First-principles data

Formula	System	Theory	Remark	Result
TiO2 in non-crystalline form	reaction Ti-O + HF → Ti-F + H-O of one molecule with one Ti-O bond, single typical site: bond length 1.95 Å, Ti under attack with 6 O neighbors, departing O with 3 Ti neighbors and angles to the bond of 107° and 135°	PBE0-D3(BJ) on r2SCAN+rVV10 geometries	a learned potential made the glass	calculated E_g (Γ point, unreacted cell without the molecule) 4.96 eV
CCHC* → CHC* + C* on O-precovered Rh(111) (13.9 O/nm²)	surface cell area 1.01 nm²	harmonic transition-state theory on rev-vdW-DF2	this method missed its lab check on clean surfaces' barriers; the surface itself rearranges; the layer rearranges into a higher form than its reference, and a lower one may exist; an adsorbed state may be short-lived; the saddle has no imaginary mode on a rigid slab; the barrier may be too low, as DFT didn't follow the whole path	log10 of the rate constant of the forward reaction in s⁻¹ at 200 °C -9.8; log10 of the rate constant of the forward reaction in s⁻¹ at 300 °C -5.7; log10 of the rate constant of the forward reaction in s⁻¹ at 400 °C -2.8
amorphous SiO2 with a surface Si-CH3 density of 4.1 nm⁻²	O atom (in a molecule with no bond to the surface; bonded to C and Hf) of intact adsorbed Hf(MeCp)2Me(OMe), at a coverage of 0.69/nm²	r2SCAN on r2SCAN+rVV10 geometries	one small patch, and a learned potential made the glass	ground-state q_Bader(O) -1.20 e; QTAIM charge of O in the presence of the core hole, including the hole's charge -0.70 e; adsorbate's uptake of Bader electrons in response to core ionisation (overstates the charge transfer) 0.04
gas-phase dissociative ionization e⁻ + Mg(thd)2 → Mg(thd) + thd⁺ (rearranged) + 2 e⁻	thd: 2,2,6,6-tetramethyl-3,5-heptanedionato	r2SCAN-D4//ωB97X-D3(BJ)	not checked against measurements	thermodynamic threshold energy at 0 K 11.46 eV